Computed values

| formula | space group | system | method | remark | defect formation energy [eV] |
|---|---|---|---|---|---|
| Al1 Ga5 Sb6 | P2, #3 | neutral V(Ga) (site 3 of 3), 24-atom cell, from the pure elements | LAK | doubtful: it includes the strain energy of another functional's geometry | 2.34 |
| W3MoSe4Te4 | Cm | neutral Se interstitial, 24-atom cell, from the pure elements | r²SCAN | doubtful: it includes the strain energy of another functional's geometry | 4.38 |
| Ge1 Si11 | P3m1, #156 | neutral Si(Ge), 48-atom cell, Si-rich | MACE-MPA-0 (machine-learned potential) | - | -0.04 |
| yttrium orthoniobate | P2/c, #13 | neutral V(Nb), 24-atom cell, from the pure elements | SevenNet-l3i5 (machine-learned potential) | - | 16.08 |
| SnSi3Ge4 | P-43m | neutral Si-on-Ge antisite, 32-atom cell, from the pure elements | optB88-vdW | doubtful: it includes the strain energy of another functional's geometry | -0.02 |
| zinc-blende BeSe | F-43m | neutral H interstitial, 54-atom cell, Be-rich | PET-OMat-S+D3(BJ) (machine-learned potential) | - | 2.18 |
| ordered CuSe0.5Te0.5 | Pmm2, #25 | neutral Se(i), 32-atom cell, from the pure elements | r2SCAN+D3(BJ) | doubtful | 1.74 |
| Ga3 La1 Pd2 | P6/mmm, #191 | neutral Ga(Pd), 36-atom cell, from the pure elements | PBEsol | - | 1.05 |
| fluorite-type PtAl2 | Fm-3m | neutral Pt vacancy, 48-atom cell, Pt-rich | LDA | doubtful: it includes the strain energy of another functional's geometry | 3.86 |
| Ru5Pt | P-6m2 | neutral Ru vacancy (site 3 of 3), under +1.5% of biaxial strain in the (0001) plane, 24-atom cell, Ru-rich | PET-OMat-S (machine-learned potential) | - | 3.04 |
| Sr2TiNbO6 | P4/mmm | neutral O vacancy (next to 1 Nb and 1 Ti), 30-atom cell, from the pure elements | PBE | doubtful: it includes the strain energy of another functional's geometry | 6.14 |
| Ta2Br5Cl3 | Cm | neutral Li interstitial, 30-atom cell, from the pure elements | PBE+D3(BJ) | - | -1.86 |
| Cu2In2S3Se | C2 | neutral Se-on-S antisite (site 2 of 2), 32-atom cell, from the pure elements | PET-OMat-S (machine-learned potential) | - | 0.15 |
| phenacite-type trigermanium tetranitride | - | neutral V(N) (site 1 of 2), 28-atom cell, Ge-rich | PBE | - | 2.44 |
| Al5 Ti3 | Pmmm, #47 | neutral Ti(Al) (site 2 of 4), 32-atom cell, Ti-rich | PBEsol | - | 0.15 |
| Bi4 Ca1 Cd1 O12 | Pm, #6 | neutral V(Bi) (site 1 of 2), 36-atom cell, from the pure elements | WC | doubtful: it includes the strain energy of another functional's geometry | 8.74 |